DFT results

Ta2O5 (Cm) by r2SCAN meta-GGA -> nearest neighbours (Ta–O) 1.85 Å
monoclinic Sr2Ag6InGa (C2/m, #12) by r2SCAN meta-GGA -> colour CIELAB (L*) 87, colour CIELAB (a*) -2, colour CIELAB (b*) 2, colour CIELAB (C*) 3